DFT results

Crystal & System & Functional & Remark & Oxygen-17 quadrupolar coupling C_Q [MHz] \\
\hline
InGaZnO4 in the amorphous state & O atom (bonded to 1 In, 1 Ga and 1 Zn at 1.83 to 2.04 Å), defect-free, quenched sample 3 & r²SCAN with semicore states & such values missed their lab check; a learned potential made the glass & 4.53 \\